Calculated properties

When the etch step (*O)SiF3 + COF2(g) → *OCOF + SiF4(g) (COF2 breaking the last Si-O back bond; once the site has reacted with 2 HF) on amorphous SiO2 with 4.1 OH per nm² (at the Si that starts bonded to F at 1.56, F at 1.57, F at 1.57 and O at 1.60 Å, whose 1.60 Å bond breaks, 1.45 nm² cell) is calculated with HSE06-D3(BJ)//r2SCAN+rVV10 (remark: not checked against measurements; a better way to the gas may need less; one patch of a glass that a learned potential made; one site of one small amorphous model; the surface is metastable, as it has a lower form), the desorption energy of the gas-phase product is 0.28 eV. When an O atom (bonded to 1 In and 2 Ga; 2.39 Å from the defect) at an O vacancy holding one H (charge -1; as H on metal; the missing O was bonded to 1 In, 1 Ga and 1 Zn; nearest metals Zn at 1.6 Å, In at 2.0 Å, Ga at 2.5 Å, Zn at 3.1 Å and Zn at 3.5 Å) in a-InGaZnO$_{4}$ obtained at a quenching rate of 270 K ps⁻¹ is calculated with HSE06 on r2SCAN geometries (remark: such values missed their lab check; a learned potential made the glass; it may ionize in a larger cell; metals trap two of the electrons, and in HSE06 such forms are almost never as stable as charge +1; includes a lasting rearrangement of the glass), the ¹⁷O quadrupole coupling constant (C_Q) is 6.19 MHz.